Simulation summary

Li6UO6 (R-3m, no. 166) | PBEsol+U+SOC | calculated direct band gap: 2.868 eV
CsNaOsO4 (I-4, no. 82), uniaxial [001] strain of +2%, laterally clamped | HSE06 | calculated direct band gap: 2.460 eV | elastic strain energy: 0.714 meV per atom | uniaxial stress (tension positive): 0.474 GPa
ordered Mg0.2Hg0.8S0.8Se0.2 (Imm2, no. 44) | PBE0 | calculated direct band gap: 1.395 eV
C6H4BrNO (P21/c), at 4 GPa | SCAN0 | calculated direct band gap: 4.792 eV